Computed values

ring opening of adsorbed cyclo[CCHCH(O)CHCHCH] to CHCCHCHCHCHO* on Ru(0001) | harmonic transition-state theory on r²SCAN+rVV10//rev-vdW-DF2 (remark: the same calculation in rev-vdW-DF2 missed its lab check on barriers) | base-10 logarithm of the forward reaction rate constant in s⁻¹ at 200 °C 4.9 | base-10 logarithm of the forward reaction rate constant in s⁻¹ at 300 °C 6.4 | base-10 logarithm of the forward reaction rate constant in s⁻¹ at 400 °C 7.6 | log10 of the reverse rate coefficient in s⁻¹ at 300 °C -1.9
gas-phase dissociative ionization e⁻ + SnMeCl → SnMe⁺ + Cl + 2 e⁻ | r²SCAN-D4//ωB97X-D3(BJ) (remark: not checked against measurements) | thermochemical threshold at 0 K 10.90 eV
non-crystalline InGaZnO4 formed by cooling at 270 kelvin per picosecond, In atom (bonded to 5 O; to 6 O without the defect; 2.58 Å from the defect) at an O vacancy (charge +2; the missing O was bonded to 1 In and 3 Zn; nearest metals Zn at 1.9 Å, Zn at 2.1 Å, In at 2.6 Å, Zn at 2.9 Å and Ga at 3.3 Å) | DFT-r2SCAN (remark: not checked against measurements; a learned potential made the glass; includes a lasting rearrangement of the glass; without the cell's charged background, about 0.2 eV higher per unit of positive charge; with the core hole its sign may differ) | In 1s binding energy shift without final-state effects, relative to the In average in the defect-free film -0.27 eV | initial-state In 1s core-level binding energy shift relative to the same atom in the defect-free structure 0.10 eV
surface reaction AlH(ads) → Al(ads) + H(ads) on Ir(111) | optB88-vdW//rev-vdW-DF2 (remark: the same calculation in rev-vdW-DF2 missed its lab check; an earlier saddle may be higher) | activation energy (Ea) relative to the adsorbed reactant state 0.22 eV
H-terminated Si(100)-(2×1) (one H per dimer atom), band of the antisymmetric C-H stretch of CH2 bonded to two C (mixed with the antisymmetric C-H stretch of CH2 bonded to C and Si; one mode per cell) at the reacting site after the step Si-H* + Si(nPr)(OMe)3 → Si-Si(nPr)(OMe)2* + MeOH, simulation cell of 1.2 nm² | rev-vdW-DF2 (remark: the product may have lower forms) | harmonic wavenumber 2939 1/cm
Mo [Im-3m], kink in the [1-11]-oriented step on the (110) surface, derived from the unreconstructed high-index (15 10 -3) face with one kink every 9.9 Å and 8.7 Å wide terraces | DFT-PBEsol (remark: not checked against measurements; depends on the convention for the step's length, here its perpendicular projection) | kink formation energy (of one of its two sorts of kink) 395 meV
bare α-quartz SiO2(0001), closed by siloxane bridges, reaction H2S → SH* + H* (dissociative adsorption), 1.44 nm² cell | r²SCAN+rVV10 (remark: the saddle covers only part of the step; the saddle may be that of another motion) | saddle-point distance R(H···O) of the bond formed in the reaction 0.98 Å | saddle-point distance R(S···Si) of the bond formed in the reaction 2.24 Å | TS bond length of the scissile H-S bond 2.39 Å | TS bond length of the scissile O-Si bond 1.86 Å | lower limit on νi of the TS imaginary mode 238 1/cm
the reaction CH3NH2* → CH3NH* + H* on Ru/Si-terminated CsCl-type RuSi(110) | harmonic transition-state theory on r²SCAN+rVV10//rev-vdW-DF2 (remark: the same calculation in rev-vdW-DF2 missed its lab check on barriers) | base-10 logarithm of the forward reaction rate constant in s⁻¹ at 200 °C -0.4 | base-10 logarithm of the forward reaction rate constant in s⁻¹ at 300 °C 1.9 | base-10 logarithm of the forward reaction rate constant in s⁻¹ at 400 °C 3.6 | log10 of the reverse rate constant in s⁻¹ at 300 °C, per site at unit coverages 5.1 | log10 γ at 300 °C, γ = reaction probability per gas-surface collision -4.3
monoclinic HfO2 [P21/c], Nb(Hf) center, charge -1, spin 1, about C1 symmetry, nucleus: O with 2 Hf at 1.99 to 2.07 Å and 1 Nb at 2.13 Å, 2.13 Å from the atom with the most spin | PBEsol on HSE06 geometries | isotropic ¹⁷O hyperfine constant A_iso 3.59 MHz | axial component of the ¹⁷O hyperfine tensor, (A∥ − A_iso)/2 -1.63 MHz | ¹⁷O quadrupolar coupling constant CQ -1.43 MHz | spin density integrated over the atom's Voronoi cell 0.077 electrons
an isolated pair of neutral P and Fe atoms, lowest electronic state found, relative to the separate atoms | scalar-relativistic PBE0 (remark: not checked against measurements) | interatomic potential at 0.2 Å 7475.1 eV | interatomic potential at 0.25 Å 4761.7 eV | interatomic potential at 0.3 Å 3112.4 eV | interatomic potential at 0.35 Å 2109.6 eV | interatomic potential at 0.4 Å 1478.8 eV | interatomic potential at 0.45 Å 1062.6 eV
amorphous Ta2O5 surface with an OH density of 4.7 nm⁻², tricarbonyl(trimethylenemethane)ruthenium adsorbed on a full inhibitor layer of bis(dimethylamino)dimethylsilane (bound by SiMe2(NMe2)2 + H* → SiC4H12N* + C2H7N; 3.1 per nm²), less one molecule per cell,, supercell area of 1.27 nm² | HSE06-D3(BJ)//r²SCAN+rVV10 (remark: not checked against measurements; one patch of a glass that a learned potential made; the slab has a lower form) | molecular adsorption energy (negative if bound) -0.56 eV
non-crystalline In-Zn oxide of metal composition In:Zn = 1:1, O atom (bonded to 3 In and 1 Zn; 3.13 Å from the defect) at an O vacancy holding two H (charge 0; as two H on metals; the missing O was bonded to 4 In; nearest metals In at 2.1 Å, In at 2.2 Å, In at 2.2 Å, In at 2.3 Å and Zn at 3.5 Å) | LAK on r²SCAN geometries (remark: such values missed their lab check; a learned potential made the glass) | ¹⁷O quadrupole coupling C_Q (eQV_zz/h) -3.57 MHz
InP [F-43m], 30° Shockley partial, Burgers vector 1/6⟨112⟩, line along ⟨110⟩, glide plane (111), core structure: glide set, unreconstructed, dipole array with cores 20 Å apart | DFT-r2SCAN (remark: not checked against measurements) | lower bound of the signed atomic volume change (Voronoi, vs. bulk) at the phosphorus core -4.1 % | maximum change in atomic Voronoi volume relative to bulk at the P core 3.5 %
In-Ga-Zn oxide (amorphous, 2:1:1 metal atomic ratio), In atom (bonded to 5 O; 3.89 Å from the defect) at an O vacancy holding two H (charge +2; as one H on metal and a hydroxyl; the missing O was bonded to 1 In, 1 Ga and 2 Zn; nearest metals In at 1.8 Å, Zn at 2.0 Å, Zn at 2.2 Å, Ga at 2.4 Å and Zn at 3.6 Å) | LAK on r²SCAN geometries (remark: such values missed their lab check, which had only other elements; a learned potential made the glass) | ¹¹⁵In nuclear quadrupole coupling constant (C_Q) 303 MHz
β-Si3N4(0001) with 6.0 NH2 and 6.0 NH per nm², reaction N-H* + ZrCp(NMe2)3 → N-Zr(C5H5)(NMe2)2* + HNMe2 (first ligand exchange), 1.50 nm² cell | ωB97M-V//r²SCAN+rVV10 (remark: not checked against measurements) | adsorption energy of the reactant before it reacts (negative values mean binding) -0.96 eV | E_rxn (separated products vs. separated reactants) -0.54 eV | energy of the separated products relative to the separated reactants, at the best site found -0.66 eV | E(adsorbed products) − E(separated reactants), before desorption -0.28 eV
Ti(NH2)Cl3 adsorbate on the N/Ti-terminated TiN(100) facet | rev-vdW-DF2 | shortest adsorbate-to-substrate Ti–N bond distance 1.94 Å | shortest Ti(adsorbate)–Ti(surface) bond length 2.95 Å | shortest adsorbate-to-substrate Cl–Ti bond distance 2.53 Å | shortest adsorbate-to-substrate N–Ti bond distance 2.17 Å | d_max(Ti-Cl) within the adsorbate 2.41 Å | r(Ti–N) within the adsorbate 2.06 Å
AlN, B(Al)–Si(Al) center, energetically preferred configuration in each charge state | DFT-HSE06 (remark: not checked against measurements) | relaxation volume of the defect with charge 0 -7.7 Å^3 | rate of change of formation energy with (001) in-plane biaxial tensile strain at charge 0 131 meV/% | dE_f/dε for uniaxial stress ∥ [100] (ε > 0 in tension, q = 0, min. over orientations) -7 meV/% | strain derivative of the defect formation energy for uniaxial stress along [100] (tensile strain positive), charge state 0, maximum over defect orientations 126 meV/%
wurtzite GaN [P63mc], As on N's site, charge +1, spin 1/2, about C1 symmetry, nucleus: Ga with 4 N at 1.96 to 1.97 Å, 3.27 Å from the atom with the most spin | DFT-HSE06 | spin density integrated over the atom's Voronoi cell -0.001 electrons | integrated s spin density inside the atomic PAW sphere -0.001 electrons | integrated p spin density inside the atomic PAW sphere 0.001 electrons | d-orbital spin population in the atom's PAW sphere 0.001 electrons
CNH adsorbed on the Si-terminated Mo5Si3(110) surface | optB88-vdW//rev-vdW-DF2 (remark: the same calculation in rev-vdW-DF2 missed its lab check) | formation energy E_f with respect to gaseous CH4, NH3 and H2 1.75 eV
gas-phase dissociation HfCp2F → HfCp2 + F | ωB97M-V//ωB97X-D3(BJ) (remark: not checked against measurements; a ground state's spin is unsure) | bond dissociation energy (BDE) at 0 K 6.89 eV